DFT-r2SCAN predicts that K2MnFeC6N6 in No. 225 has a magnetic moment of 0.3 μB per atom.